First-principles data

* Ge2STe in Cm, #8, ε_biax = -1% in the (001) plane: DFT-r2SCAN b-axis length 3.962 Å, cell length c 13.41 Å, crystal density 5.172 g/cm3, mean distance to the closest neighbouring atom 2.587 Å, shortest Te–neighbor distance in the first coordination shell 2.784 Å, distance from Te to its farthest first-shell neighbor 3.287 Å